Calculated properties

With r2SCAN on HSE06 geometries, we obtain for Cu on Si's site in Si2N2O (space group Cmc21) (charge +1, spin 2, about C1 symmetry, nucleus: Si with 1 O at 1.61 Å and 3 N at 1.70 to 1.76 Å, 3.0 Å from the atom with the most spin) (remark: the isotropic part lacks core polarization) an isotropic part of the ²⁹Si hyperfine tensor of 7.91 MHz and an anisotropic ²⁹Si hyperfine constant b (A∥ = a + 2b) of 0.20 MHz.
Calculations on Al on Si's site next to B on Si's site in α-quartz SiO2 (space group P3221) (charge -1, spin 1/2, about C1 symmetry, nucleus: Si with 4 O at 1.59 to 1.63 Å, 3.24 Å from the atom with the most spin) with DD-PBE0 on HSE06 geometries (remark: HSE06, which gave the structure, may spread the hole too far; the isotropic part lacks core polarization) yield an isotropic part of the ²⁹Si hyperfine tensor of 1.87 MHz and an anisotropic ²⁹Si hyperfine constant b (A∥ = a + 2b) of -0.40 MHz.
With DD-PBE0 on HSE06 geometries, we obtain for Zn at a substitutional site adjacent to N at a substitutional site (ZnSi–NSi) in Si (silicon) (charge 0, spin 1/2, about Cs symmetry, nucleus: Si with 4 Si at 2.35 to 2.36 Å, 3.84 Å from the atom with the most spin, mean of 2 alike) (remark: the isotropic part lacks core polarization) an isotropic part of the ²⁹Si hyperfine tensor of -5.10 MHz and an anisotropic ²⁹Si hyperfine constant b (A∥ = a + 2b) of -2.49 MHz.
With HSE06, we obtain for B on Ge's site next to a vacancy of Si in zinc-blende SiGe (space group F-43m) (an ordered alloy, charge -1, spin 1, about C3v symmetry, nucleus: Si with 4 Ge at 2.40 to 2.41 Å, 6.17 Å from the atom with the most spin, mean of 3 alike) (remark: the ground state is unsure; the isotropic part lacks core polarization) an isotropic part of the ²⁹Si hyperfine tensor of -4.84 MHz and an anisotropic ²⁹Si hyperfine constant b (A∥ = a + 2b) of -0.69 MHz.
With HSE06, we obtain for a Ti interstitial defect (Ti_i) in 4H-silicon carbide (4H polytype, charge +2, spin 1, about C3v symmetry, nucleus: Si with 4 C at 1.84 to 1.97 Å and 1 Ti at 2.52 Å, 2.52 Å from the atom with the most spin, mean of 3 alike) (remark: the isotropic part lacks core polarization) an isotropic part of the ²⁹Si hyperfine tensor of 9.21 MHz and an anisotropic ²⁹Si hyperfine constant b (A∥ = a + 2b) of 0.28 MHz.
Calculations on Ge substituting for N (GeN) in β-silicon nitride (charge 0, spin 1/2, on the N site with 3 Si at a mean 1.73 Å, about C3h symmetry, nucleus: Si with 4 N at 1.74 to 1.76 Å, 3.37 Å from the atom with the most spin, mean of 6 alike) with DD-PBE0 on HSE06 geometries (remark: this charge is never the stable one; the isotropic part lacks core polarization) yield an isotropic part of the ²⁹Si hyperfine tensor of 2.42 MHz and an anisotropic ²⁹Si hyperfine constant b (A∥ = a + 2b) of -0.27 MHz.
With PBEsol on HSE06 geometries, we obtain for a vacancy on the Zr sublattice (VZr) in zircon-type ZrSiO4 (charge +1, spin 1/2, about C1 symmetry, nucleus: Si with 4 O at 1.60 to 1.70 Å, 1.7 Å from the atom with the most spin) (remark: the state is in doubt; the isotropic part lacks core polarization) an isotropic part of the ²⁹Si hyperfine tensor of 28.0 MHz and an anisotropic ²⁹Si hyperfine constant b (A∥ = a + 2b) of -0.73 MHz.